DFT results

formula & symmetry & system & theory & result \\
\hline
β-SiC & - & B–vacancy complex (B_C–V_C), 3C polytype, charge 0, spin 1/2, about Cs symmetry, nucleus: B with 4 Si at 1.92 to 1.97 Å, part of the defect, 4.62 Å from the atom with the most spin & HSE06 & ¹¹B nuclear quadrupole coupling eQV_zz/h 0.81 MHz; EFG asymmetry parameter η 0.30; net spin within the atom's Voronoi cell 0.001 electrons; atomic p spin population ρp (PAW sphere) 0.001 electrons \\
BN & F-43m, cubic & vacancy–H complex (V_N–H_i), charge +1, spin 1/2, about C3v symmetry, nucleus: B with 4 N at 1.56 Å, 3.12 Å from the atom with the most spin, mean of 3 alike & r2SCAN on HSE06 geometries & ¹¹B nuclear quadrupole coupling eQV_zz/h 0.20 MHz; net spin within the atom's Voronoi cell 0.005 electrons \\
rock-salt MgO & - & B–F complex (B_Mg–F_O), charge -1, spin 1/2, about Cs symmetry, nucleus: B with 1 O at 1.41 Å and 3 Mg at 2.25 to 2.50 Å, part of the defect and with the most spin & HSE06 & ¹¹B nuclear quadrupole coupling eQV_zz/h 4.12 MHz; EFG asymmetry parameter η 0.24; net spin within the atom's Voronoi cell 0.641 electrons; s contribution to the site's PAW-sphere spin magnetisation 0.056 electrons; atomic p spin population ρp (PAW sphere) 0.310 electrons \\
wurtzite AlN & - & B–Sc complex (B_Al–Sc_Al), charge +1, spin 1/2, about Cs symmetry, nucleus: B with 3 N at 1.48 to 1.53 Å, part of the defect, 2.77 Å from the atom with the most spin & HSE06 & ¹¹B nuclear quadrupole coupling eQV_zz/h 3.65 MHz; EFG asymmetry parameter η 0.07; net spin within the atom's Voronoi cell 0.001 electrons; atomic p spin population ρp (PAW sphere) -0.004 electrons \\
zinc-blende GaAs & F-43m, cubic & B–H complex (B_Ga–H_i), charge 0, spin 1/2, about C3v symmetry, nucleus: B with 1 H at 1.23 Å and 3 As at 2.12 Å, part of the defect, 3.25 Å from the atom with the most spin & HSE06 & ¹¹B nuclear quadrupole coupling eQV_zz/h -1.35 MHz; EFG asymmetry parameter η 0.00; net spin within the atom's Voronoi cell 0.111 electrons; s contribution to the site's PAW-sphere spin magnetisation 0.022 electrons; atomic p spin population ρp (PAW sphere) 0.086 electrons \\